r²SCAN gives AgTa2Re2O12 [C2] a formation enthalpy of -2.11 eV/atom. r²SCAN gives the (100) surface of HfGe [P213] a DFT-r2SCAN adsorption energy of atomic hydrogen of -0.18 eV. r²SCAN predicts that SrCaSc2Sb2S2 [I4/mmm] has an average volume per atom of 25.9 Å^3/atom. r²SCAN+U+rVV10 predicts that V2NiO6 [C2/m] has a density of 4.44 g/cm^3 and a decomposition energy (negative if stable) of 11 meV/atom. r²SCAN gives In14MnMgLiAs16 [C2] a net magnetization of 0.12 μB per atom. r²SCANh predicts that Ag23GaBAs7S32 [Cm] has an average volume per atom of 22.0 Å^3/atom. rev-vdW-DF2 predicts that BiSeBr [P-3m1] has an average volume per atom of 31.6 Å^3/atom. r²SCAN predicts that Zr15HgBi16O56 [P1] has a density of 7.34 g/cm^3.